{"formula": "Mg2Si2AsP3", "sg": "C2", "case": "Si_Mg center", "xc": "r2SCAN with HSE06 band edges", "zero-phonon line energy E_ZPL for capture of a hole by the defect with charge +1 [eV]": 1.22, "relaxation energy for hole capture in charge state +1 [eV]": 0.40, "mean phonon energy E_ph for capture of a hole by the +1 charge state [meV]": 34, "lower bound on the Huang–Rhys factor S for hole capture in charge state +1": 11.6, "classical barrier for nonradiative hole capture in charge state +1 [eV]": 0.43, "luminescence band maximum for radiative capture of a hole by the defect with charge +1 [eV]": 0.83}
{"formula": "AlGa3P4", "sg": "P-43m", "case": "P_i center", "xc": "r2SCAN with HSE06 band edges", "zero-phonon transition energy for electron capture by the q = +1 defect [eV]": 1.17, "reorganisation energy λ for electron capture by a centre of charge +1 [eV]": 0.67, "peak photon energy emitted if electron capture by the +1 charge state is radiative [eV]": 0.50, "emission FWHM at 300 K for electron capture in charge state +1 [eV]": 0.44}